First-principles data

Cd2SnSiAsSb3 (P1)
functional: r²SCAN
remark: doubtful: the gap is so narrow that the bands may be inverted
mean electron mass: 0.03 m_e

AlB4P3As2 (R3m), at 3 GPa
functional: r²SCAN
lowest optical phonon at the zone centre (negative if imaginary): 90.83 cm⁻¹

CdHg4Se4Te (Imm2)
functional: r²SCAN
lowest optical phonon at the zone centre (negative if imaginary): 14.47 cm⁻¹

Pd4PtAg4 (I4/mmm), +2% [001] uniaxial strain
functional: TM
density of states within about 0.2 eV of the Fermi level: 0.516 states/eV per atom
energy relative to the unstrained cell: 1.518 meV/atom
uniaxial stress, positive in tension: 1.707 GPa